Computed values

Within transition-state theory on rev-vdW-DF2//r²SCAN+rVV10, the reaction O-H* + WCl5 → O-WCl4* + HCl at a full inhibitor layer of acetylacetone (enol) (bound by Hacac + OH* → C5H7O2* + H2O; 3.6 per nm²), less one molecule per cell, on amorphous Al2O3 with 7.2 OH per nm² (1.11 nm² cell, gas at 10 Pa) (remark: not checked against measurements; a product has no bond to the surface, and might desorb; a surface atom is drawn up, over an unknown barrier; from a constrained structure, not a true saddle; one patch of a glass that a learned potential made; the slab has a lower form; the top may be a constrained point on the way into the layer; with estimated vibrations) is found to have a log10 of the reverse rate constant in s⁻¹ (400 °C) of 4.0.
Within transition-state theory on optB88-vdW//r²SCAN+rVV10, the reaction MoCl3(μ-O)* + H2 → MoHCl2(μ-O)* + HCl on Si(100)-(2×1), with one H on each dimer atom, carrying the product of MoOCl4 → MoOCl3* + Cl* (opening one of the surface's Si-Si bonds) (at a gas pressure of 10 Pa, in a 1.18 nm² simulation cell) (remark: not checked against measurements; a lower path may exist; other bonds change too; the precursor's own reaction is doubtful) is found to have a log10 of the reverse rate constant in s⁻¹ (250 °C) of 8.8.
Within transition-state theory on r²SCAN+rVV10, the reaction Ru(EtCp)2 → C14H17Ru* + H* (by C-H scission; Ru(EtCp)2 = bis(ethylcyclopentadienyl)ruthenium) at a full inhibitor layer of (dimethylamino)trimethylsilane (bound by SiMe3(NMe2) → SiC5H14N* + ½ H2; 2.0 per nm²) on bare Rh(111) (0.99 nm² cell, gas at 10 Pa) (remark: not checked against measurements; r2SCAN+rVV10's magnetism here may be an artefact; with estimated vibrations) is found to have a log10 of the reverse rate constant in s⁻¹ (250 °C) of 6.0 and a log10 of the reaction probability per collision (250 °C) of -4.1.
The reaction Mo(cht)(CO)3 → Mo(cht)(CO)2* + CO* (Mo(cht)(CO)3 = tricarbonyl(cycloheptatriene)molybdenum) at a full inhibitor layer of aniline (bound by aniline → C6H6N* + ½ H2; 2.6 per nm²) on clean molybdenum (110) surface (at a gas pressure of 10 Pa, in a 1.54 nm² simulation cell) was studied in transition-state theory on rev-vdW-DF2//r²SCAN+rVV10 (remark: not checked against measurements; from a constrained structure, not a true saddle; the top is only an upper limit; the top may be a constrained point on the way into the layer; with estimated vibrations), where its log10 of the reverse rate constant in s⁻¹ (250 °C) equals -9.2 and its log10 of the reaction probability per collision (250 °C) equals -28.0.
The reaction Mo(PhEt)2 → Mo(PhEt)* + PhEt (Mo(PhEt)2 = bis(ethylbenzene)molybdenum) on SiC (4H polytype, (0001) surface, one H bound to each top Si) (at a gas pressure of 10 Pa, in a 0.98 nm² simulation cell) was studied in transition-state theory on optB88-vdW//r²SCAN+rVV10 (remark: r2SCAN+rVV10 missed its lab check on sticking probabilities; a lower path may exist; on the hexagonally stacked one of this polytype's two terraces), where its log10 of the reverse rate constant in s⁻¹ (250 °C) equals 9.3.
Within transition-state theory on rev-vdW-DF2//r²SCAN+rVV10, the reaction [CH2O3S]H* + RuO4 → [CH2O3S]ORuO2(OH)* at a full inhibitor layer of methanesulfonic acid (bound by MeSO3H → CH3SO3* + ½ H2; 5.6 per nm²) on TiN(100) (clean surface) (at a gas pressure of 10 Pa, in a 1.78 nm² simulation cell) (remark: not checked against measurements; an unconfirmed saddle; its electronic state is in doubt; with estimated vibrations) is found to have a log10 of the reverse rate constant in s⁻¹ (250 °C) of -3.0 and a log10 of the reaction probability per collision (250 °C) of -14.9.
The reaction O-H* + Hf(OtBu)4 → O-Hf(OtBu)3* + tBuOH (Hf(OtBu)4 = tetrakis(tert-butoxo)hafnium) on amorphous InGaZnO4 with 6.9 OH/nm² (at a gas pressure of 10 Pa, in a 2.33 nm² simulation cell) was studied in transition-state theory on HSE06-D3(BJ)//r²SCAN+rVV10 (remark: r2SCAN+rVV10 missed its lab check on sticking probabilities; one patch of a glass that a learned potential made; the slab has a lower form), where its log10 of the reverse rate constant in s⁻¹ (250 °C) equals 12.9 and its log10 of the reaction probability per collision (250 °C) equals 0.0.
Within transition-state theory on r²SCAN+rVV10, the reaction C5H14NSi* → CH2* + C4H12NSi* at a full inhibitor layer of (dimethylamino)trimethylsilane (bound by SiMe3(NMe2) → SiC5H14N* + ½ H2; 2.0 per nm²) on bare W(110) (1.48 nm² cell) (remark: this method missed its lab check on layers' densities and losses; the products may lie far above their lowest places; with estimated vibrations) is found to have a log10 of the reverse rate constant in s⁻¹ (250 °C) of 8.7.